DFT results

Formula; Symmetry; System; Method; Remark; Result
TiVMo2O6; R3; +3.6% biaxial strain in the (0001) plane, other dimensions held; DFT-LDA; doubtful; "average DOS within approximately ±0.2 eV of the Fermi level 0.640 states/eV per atom; spin polarisation in the vicinity of the Fermi level -36.68 %; max. atomic spin moment m_s 1.245 μ_B"
Sc4Ir2Cu; R-3m; -; BEEF-vdW; -; average DOS within approximately ±0.2 eV of the Fermi level 0.716 states/eV per atom